First-principles data

- non-crystalline HfO2 with 6.7 surface OH groups per square nanometer, reaction CoCp(CO)2 → Co(CO)2* + C5H5* (CoCp(CO)2 = dicarbonyl(cyclopentadienyl)cobalt), 1.19 nm² supercell, gas pressure 10 Pa: transition-state theory on rev-vdW-DF2//r²SCAN+rVV10 (remark: this method missed its lab check on sticking probabilities; a lower path may exist; one patch of a glass that a learned potential made; the saddle may be that of another motion; with estimated vibrations) log10 of the first-order rate constant for reaction of the adsorbed species, in s⁻¹, at 250 °C -8.7